DFT results

SrSnS3 (R3m)
functional: PBE
average volume per atom: 25 Å^3/atom